Simulation summary

Within HSE06, a tantalum interstitial (Ta_i) in Bi4Ta2O11 (P-1) is found to have a trap level E_t − E_v (5+/3+) of 2.55 eV, a trap depth E_c − E_t (5+/3+) of 1.51 eV, a trap level E_t − E_v (3+/+) of 3.18 eV and a trap depth E_c − E_t (3+/+) of 0.87 eV.
a cubic Laves phase CaPt2(111) slab (outermost layer half a plane of Pt, subsurface Ca) was studied in r²SCAN, where its azimuthally averaged tensile surface stress equals 2.4 N/m.
Within r²SCAN, an IrP3O9(01-1) slab (P-1) (outermost layer O, subsurface P, from the bulk band edges) is found to have an ionization potential of 7.94 eV.
GdNi4Au (F-43m) was studied in r²SCAN, where its total magnetic moment per atom equals 0.93 Bohr magnetons per atom.
A dilute boron dopant on a germanium site (B_Ge) in CaAg2Ge2 (I4/mmm) was studied in r²SCAN, where its E_sol at the solubility limit equals 1.85 eV and its solute misfit volume equals -15.4 Å³ per solute atom.
a fluorite-type PtGa2(111) slab (outermost layer Ga, subsurface Pt) was studied in r²SCAN, where its work function Φ equals 4.33 eV.
The (010) surface of MgTeO4 (P2/c) (ending in 2 O over Mg, from the bulk band edges) was studied in r²SCAN, where its electron affinity χ equals 5.13 eV.
Within HSE06, Cr on Mg's site in Mg3HgS4 (P-43m) (remark: further charges may be stable) is found to have a trap level E_t − E_v (2+/+) of 0.36 eV, a trap depth E_c − E_t (2+/+) of 2.62 eV, a trap level E_t − E_v (+/0) of 1.24 eV and a trap depth E_c − E_t (+/0) of 1.74 eV.
The fluorine vacancy (V_F) in Cs2HfF6 (P-3m1) (growth conditions giving the lowest defect formation energy) was studied in r2SCAN with HSE06 band edges, where its formation energy in the +1 charge state with the Fermi level at the valence band maximum equals -5.89 eV, its formation energy in the 0 charge state with the Fermi level at the valence band maximum equals 1.32 eV and its formation energy in the -1 charge state with the Fermi level at the valence band maximum equals 10.17 eV.
Al migration by the interstitial mechanism in HfSiO4 (zircon-type, charge +3) was studied in RPA+ on r2SCAN's orbitals (remark: this method missed its lab check), where its migration energy barrier in the [0 0 1] direction equals 0.57 eV.
Within r2SCAN with HSE06 band edges, a fluorine dopant on a selenium site (F_Se) in HgBeSe2 (I-42d) (growth conditions giving the lowest defect formation energy) is found to have a formation energy in the +1 charge state with the Fermi level at the valence band maximum of 0.52 eV, a formation energy in the -1 charge state with the Fermi level at the valence band maximum of 2.85 eV, a formation energy in the -2 charge state with the Fermi level at the valence band maximum of 5.21 eV and a formation energy in the -3 charge state with the Fermi level at the valence band maximum of 7.38 eV.
The (010) surface of monoclinic Cu2SiS3 (Cc) (ending in S over CuSiS, from the bulk band edges) was studied in r²SCAN, where its electron affinity χ equals 3.74 eV.
Selenium on the gallium site (Se_Ga) in ZnGa2Se4 (P-42m) was studied in r2SCAN with HSE06 band edges, where its number of unpaired spins in charge state +1 equals 0.00, its number of unpaired spins in charge state 0 equals 1 and its number of unpaired spins in charge state -1 equals 0.00.
Interstitial H in CaGa2O4 (Pna21) (in the growth that favours it most) was studied in r2SCAN with HSE06 band edges, where its formation energy with the Fermi level at midgap equals 0.11 eV.
Within r²SCAN, an orthorhombic Co2P(101) slab (outermost layer CoP, subsurface Co) is found to have a surface energy γ of 1.85 J/m2.
Within r2SCAN with HSE06 band edges, a nitrogen dopant on an oxygen site (N_O) in Y4GeO8 (Pnma) (Wyckoff 4c, x = 0.4, y = 0.25, z = 0.31) is found to have a photoluminescence linewidth at room temperature for recombination of a conduction-band electron with the defect in charge state 0 of 0.70 eV.
Within r²SCAN, the (001) surface of Y2IrIn8 (P4/mmm) (ending in YIn over 2 In) is found to have a work function Φ of 3.71 eV.
Within HSE06, a nitrogen dopant on an oxygen site (N_O) in Zn2SiO4-III (Wyckoff 4c, x = 0.06, y = 0.25, z = 0.24) is found to have a trap level E_t − E_v (0/−) of 3.01 eV and a trap depth E_c − E_t (0/−) of 1.70 eV.
The zinc vacancy (V_Zn) in chalcopyrite ZnSnP2 (I-42d) was studied in r2SCAN with HSE06 band edges (remark: further charges may be stable), where its zero-phonon energy for hole capture at a centre of charge -1 equals 1.03 eV and its relaxation energy for hole capture in charge state -1 equals 0.68 eV.
The (100) surface of AgPtAsS2 (Cmc21) (ending in AgPtAsS2 over AgPtAsS2) was studied in r²SCAN, where its change in distance of the outermost Ag atoms from the slab midplane on relaxation equals -0.42 Å, its change in distance of the outermost Pt atoms from the slab midplane on relaxation equals -0.46 Å and its change in distance of the outermost As atoms from the slab midplane on relaxation equals 0.05 Å.
Within r²SCAN, a cubic perovskite SrFeO3(110) slab (outermost layer half a plane of O, subsurface SrFeO) is found to have a change in distance of the outermost O atoms from the slab midplane on relaxation of -0.26 Å.
The (0001) surface of Ca3Cu2Al7 (R-3m) (ending in Al over Ca and, on the other side, ending in Ca over 3 Al) was studied in r²SCAN, where its avg. surface energy γ_s equals 1.08 J/m2 and its mean tensile surface stress τ (in-plane average) equals 1.4 N/m.
F on N's site in wurtzite GaN (P63mc) (in the growth that favours it most) was studied in r2SCAN with HSE06 band edges (remark: further charges may be stable), where its formation energy in the +2 charge state with the Fermi level at the valence band maximum equals -2.04 eV and its formation energy in the 0 charge state with the Fermi level at the valence band maximum equals 3.27 eV.
Within r2SCAN with HSE06 band edges, an oxygen dopant on an arsenic site (O_As) in FeSi4As4 (P1) (crystallographic site 1a located at 0.76, 0.66, 0.57) is found to have an emission bandwidth at room temperature for hole capture by a center of charge 0 of 0.23 eV.
Within r²SCAN, CaAu2O4 (I41/a) is found to have an enthalpy of formation of -1.24 eV/atom.
A disordered solid solution of Ti0.5Nb0.5C (Fm-3m) was studied in r²SCAN, where its atomic volume equals 10.7 Å^3/atom.
Tin on the germanium site (Sn_Ge) in Ag2SnGeS4 (Pmn21) was studied in r2SCAN with HSE06 band edges, where its zero-phonon energy for hole capture at a centre of charge -2 equals 1.57 eV, its relaxation energy for hole capture in charge state -2 equals 0.73 eV, its average phonon energy for hole capture in charge state -2 equals 14 meV, its Huang–Rhys factor S (lower bound, hole capture, q = -2) equals 52.4, its classical nonradiative hole-trapping barrier (defect charge -2 before capture) equals 0.24 eV and its emission peak energy for radiative hole capture in charge state -2 equals 0.84 eV.
The (10-14) surface of SrHf(BO3)2 (R-3) (ending in O over O and SrHfB2O2) was studied in r²SCAN, where its surface energy γ equals 0.90 J/m2.
Within r2SCAN+rVV10, a BiIn2GaS6(20-1) slab (P21/m) (outermost layer S, subsurface BiS) is found to have an occupied surface-state energy relative to the VBM of 0.54 eV, an energy of the lowest unoccupied surface state below the CBM of 0.44 eV and an azimuthally averaged tensile surface stress of 0.2 N/m.
Ni4PdCu3 (P2/c) was studied in r²SCAN, where its local magnetic moment on Pd equals 0.12 μB.
Within r2SCAN with HSE06 band edges, a lithium dopant on a calcium site (Li_Ca) in SrCa(CO3)2 (Pmc21) (growth conditions giving the lowest defect formation energy) (remark: further charges may be stable) is found to have a formation energy with the Fermi level at midgap of -0.58 eV.
Within r2SCAN with HSE06 band edges, F on O's site in BaSr2O3 (Immm) (site 2d at 0.5 0 0.5, in the growth that favours it most) is found to have a formation energy in the +1 charge state with the Fermi level at the valence band maximum of -2.91 eV and a formation energy in the 0 charge state with the Fermi level at the valence band maximum of 1.01 eV.